Task: estimate the r2SCAN result for an O atom (bonded to 1 In, 1 Ga and 2 Zn; to 1 In, 1 Ga and 1 Zn without the defect; 2.52 Å from the defect) at an O vacancy holding one H (charge -1; as H on metal; the missing O was bonded to 1 In, 1 Ga and 1 Zn; nearest metals Zn at 1.6 Å, In at 2.0 Å, Ga at 2.5 Å, Zn at 3.1 Å and Zn at 3.5 Å) in amorphous InGaZnO<sub>4</sub> quenched at 270 K/ps (remark: such values missed their lab check; a learned potential made the glass; it may ionize in a larger cell; metals trap two of the electrons, and in HSE06 such forms are almost never as stable as charge +1; includes a lasting rearrangement of the glass).
Answer: NQCC C_Q for ¹⁷O -2.10 MHz and asymmetry η<sub>Q</sub> of the quadrupole coupling tensor 0.34